First-principles data

According to DD-PBE0 on r2SCAN geometries, Sn_i in amorphous InGaZnO4 (charge state +4, averaged over cells) (remark: not checked against measurements; a learned potential made the glass; a lower path may be missing) has a diffusion barrier for 10 Å of travel starting at the global-minimum site of 3.43 eV.

At the DFT-HSE06 level, Mg incorporated on the Si sublattice in 3C-SiC (3C polytype, charge +1, spin 3/2, about Td symmetry, nucleus: C with 4 Si at 1.88 to 1.89 Å, 5.97 Å from the atom with the most spin, mean of 12 alike) shows a smallest-magnitude principal component of the carbon-13 HFC tensor of 0.06 MHz, an intermediate-magnitude principal value of the ¹³C hyperfine tensor of 0.12 MHz, a largest-magnitude principal component of the carbon-13 HFC tensor of 1.32 MHz and a core spin-polarisation contribution to the ¹³C Fermi contact term of -0.43 MHz.

At the DFT-HSE06 level, C incorporated on the O sublattice in α-Al2O3 [R-3c, No. 167] (N↑ − N↓ equivalent to 0 μB at q = +6 and 1 μB at q = +5, higher-lying local minimum at q = +6) (remark: it has rearranged away from the named sites; one charge is never the lowest (negative U); the same atoms are lower as another defect; an unsure charge correction; the carrier changes its orbital on the way; such barriers missed their lab check, and real ones can be far lower) shows a Marcus-theory energy barrier to electron capture, initial charge +6 of 2.20 eV, a classical barrier for hole capture at charge state +5 (configuration-coordinate diagram) of 0.23 eV and a Marcus activation energy for hole capture by the defect in charge state +5 of 0.20 eV.

According to PBEsol ΔSCF on r2SCAN+rVV10 geometries, a surface Ag atom (bonded to 9 Ag, and to Cl of the adsorbate; level with the adsorbate-free surface's top heavy atom; one of 3 alike) beside the adsorbed product of the step MoO2Cl2 → MoO2Cl* + Cl* on pristine Ag(111) (at a coverage of 0.87/nm²) (remark: its lab check passed, but had no case like this; the product may have lower forms) has an Ag 3d5/2 core-level binding energy relative to EF (calibrated against one experimental peak) of 368.08 eV and a binding energy offset of the silver 3d5/2 photoemission peak from the substrate's own peak of -0.23 eV.